Simulation summary

At the DFT-HSE06 level, a (010)-oriented TaHf₅C₆ surface (C2/m) (slab thickness = 14.6 Å) shows a work function of 3.25 eV.

At the LDA (VWN) level, an Y substitutional on Mg in VMgO₂ (C2/m) (1-in-8 replacement) (remark: doubtful: the moment doesn't fit the electron count, so bands are partly filled on this k-mesh) shows a net spin magnetisation per cell of 0.849 μ_B and a maximum site-projected spin moment of 1.971 μ_B.

According to DFT-PBEsol, the (100) surface of Mg2ScCu (I4/mmm) (8.9 Å film) has a γ_surf of 1.13 J m-2.

According to DFT-r2SCAN, Pt₄Sr₂Si₃ (I-4m2) has an atomic volume of 19.5 Å³/atom.

At the DFT-PBEsol level, a vanadium substitutional on Cu in L12 Cu₃Au (1-in-24 replacement) shows a substitutional energy of 0.75 eV.

At the DFT-HSE06 level, a neutral Au vacancy defect (site 5 of 5) in Ag₃Au₁₂Pd (P4/mmm) (32-atom supercell) shows a DOS near EF (about ±0.4 eV) of 0.251 states/eV per atom.

According to HISS, the (11-20) surface of RaGaAs (P3m1) (13.1 Å film) has a theoretical Eg (direct) of 0.880 eV.

At the PET-MAD-S 1.6 (machine-learned potential) level, the (10-11) surface of PtCu6 (R-3m) (10.4 Å film) shows a γ_surf of 1.68 J m-2.